Calculated properties

When Al2B3N5 in R3m (at 10 GPa) is calculated with PET-OMat-S (machine-learned potential), the V/N is 7.5 A^3/atom.